Simulation summary

Rb₂Ag₂ZrSe₃S [P1, triclinic] | HSE06 | calculated energy gap 2.7 eV